Computed values

Calculations on Si-C bond cleavage of the SiF3-CH2F cluster by F⁻ in aqueous solution (pristine or plasma-exposed low-k film model) (associative pathway, 3 additional explicit waters, etchant concentration 1 mol/L) with LC-ωPBE-D3(BJ)/SMD//B3LYP-D4 (remark: this method missed its lab check; the change with temperature is unreliable) yield a log10 of the Eyring rate constant per bond (s⁻¹) at 80 °C and 1 M etchant of -5.1.

With DD-PBE0 on HSE06 geometries, we obtain for a Ge dopant on a Zr site adjacent to a Ge dopant on a Zr site in baddeleyite (ZrO2) (charge +1, spin 1/2, about Ci symmetry, nucleus: Zr with 7 O at 2.04 to 2.29 Å, 4.81 Å from the atom with the most spin, mean of 2 alike) a quadrupole interaction constant eQV_zz/h for zirconium-91 of 33.0 MHz and a local spin population from Voronoi analysis of 0.000 electrons.

With hybrid DFT (HSE06), we obtain for a La dopant on a Zr site adjacent to a Sr dopant on a Hf site in ordered Hf0.5Zr0.5O2 (space group Pc, #7) (polar orthorhombic phase, Hf and Zr in alternate (001) planes, charge 0, spin 1/2, about C1 symmetry, nucleus: O with 2 Zr at 2.14 to 2.20 Å, 1 Hf at 2.23 Å and 1 O at 2.26 Å, with the most spin) (remark: the defect's images may have set the spin's place) an isotropic ¹⁷O HFCC of -58.9 MHz, an anisotropic ¹⁷O hyperfine coupling constant b (A∥ = a + 2b) of -84.3 MHz, a CQ(¹⁷O) of -7.66 MHz, an EFG asymmetry parameter η of 0.12, a local spin population from Voronoi analysis of 0.527 electrons and a s-projected spin magnetization within the atom's PAW sphere of 0.011 electrons.

With rev-vdW-DF2, we obtain for outward diffusion of O at the stepped Rh(211) surface (the most weakly bound atom of an adsorbed layer of 5.6 O atoms/nm² (4 per cell), with the others left on the surface, from its most stable site up to 2.15 Å deep to that on the surface) (remark: not checked against measurements) an effective barrier for the overall process, ZPE not included of 0.45 eV, a zero-point energy correction to the barrier of -0.04 eV and a pre-exp. factor (300 °C) of 9.3e+12 s⁻¹.

With r²SCAN+rVV10//rev-vdW-DF2, we obtain for CH3I adsorbed on Pt(111) (remark: the same calculation in rev-vdW-DF2 missed its lab check) a surface binding energy of the adsorbate, Eb (negative if bound) of -1.26 eV and a reaction energy to form it from the gases CH4, HI and H2 of -0.53 eV.

Calculations on the band of the O-H stretch of weakly hydrogen-bonded OH bonded to two Hf (one mode per cell) at the reacting site after the step O-H* + MoO2Cl2 → O-MoO2Cl* + HCl on (001) facet of monoclinic HfO2 hydroxylated to 7.6 bridging OH sites per nm² (1.1 nm² surface cell) with rev-vdW-DF2 (remark: the product may have lower forms) yield an average length of the stretching bonds of 0.975 Å.

Calculations on an In atom (bonded to 5 O; 3.14 Å from the defect) at an O vacancy with one H 2.1 Å away (charge -1; as H on metal; the missing O was bonded to 2 Ga and 1 Zn; the metals nearest to the vacant site are Ga at 1.4 Å, Ga at 1.4 Å, Zn at 1.9 Å, Ga at 3.8 Å and In at 3.8 Å) in low-density amorphous InGaZnO4 (5.24 g/cm³) with LAK on r²SCAN geometries (remark: such values missed their lab check, which had only other elements; a learned potential made the glass; metals trap two of the electrons, and in HSE06 such forms are almost never as stable as charge +1) yield a ¹¹⁵In quadrupolar coupling constant C_Q of 167 MHz.

With HSE06 on r²SCAN+rVV10 geometries, we obtain for zinc blende ZnS doped with 16.7% Ca on the cation sites (fully relaxed, single Zn40Ca8S48 SQS) (remark: this method missed its lab check) a theoretical energy band gap (counting any defect levels) of 3.44 eV.

Calculations on a Sc dopant on a Hf site in HfSiO4 (space group I4_1/amd, #141) (N↑ − N↓ equivalent to 2 μB at q = +1 and 1 μB at q = 0) with HISS (remark: the same atoms are lower as another defect; a real capture probably passes through an excited state; such barriers missed their lab check, and real ones can be far lower) yield a classical hole capture barrier at charge 0 from the configuration coordinate diagram of 0.11 eV.

Calculations on LuPdGe (space group Imm2, #44) (r2SCAN cell and atomic positions, with b > c > a) with DFT (PBEsol) yield a G/A (ballistic) across (001) of 0.209 ×10¹⁵ S/m², a G/A (ballistic) across (100) of 0.404 ×10¹⁵ S/m², a G/A (ballistic) across (010) of 0.204 ×10¹⁵ S/m², a G/A (ballistic) across (110) of 0.399 ×10¹⁵ S/m², a G/A (ballistic) across (101) of 0.368 ×10¹⁵ S/m² and a G/A (ballistic) across (011) of 0.209 ×10¹⁵ S/m².

With HSE06 on r²SCAN geometries, we obtain for an O atom (bonded to 2 Ga and 1 Zn; 3.70 Å from the defect) at interstitial H (charge -1; as a hydroxyl; nearest metals Ga at 2.4 Å, Zn at 2.5 Å, Zn at 2.5 Å, Ga at 2.6 Å and Ga at 2.7 Å) in amorphous Ga-Zn-O with Ga:Zn = 5:1 (remark: such values missed their lab check; a learned potential made the glass; metals trap two of the electrons; includes a lasting rearrangement of the glass) a C_Q (e²qQ/h) of ¹⁷O of 5.31 MHz.

With transition-state theory on HSE06-D3(BJ)//r²SCAN+rVV10, we obtain for the reaction O-Co(C5H5)* + NH3 → O-Co(NH2)* + CpH (co-reactant's ligand exchange; following O-H* + CoCp2 → O-Co(C5H5)* + CpH; the grafted Co is bonded to one O and one OH of the surface) on α-cristobalite SiO2(101) with single silanols (one OH per surface Si) at 4.9 per nm² (1.63 nm² supercell) (remark: r2SCAN+rVV10 missed its lab check on barriers; a spin crossing wasn't calculated; its electronic state is in doubt; the products lie above the transition state; the reference surface isn't in its lowest form) a lg(r/s⁻¹) per free surface site, gas → TS, 1 Torr, 300 °C of -5.9 and a lg(r/s⁻¹) per free surface site, gas → TS, 1 Torr, 400 °C of -5.0.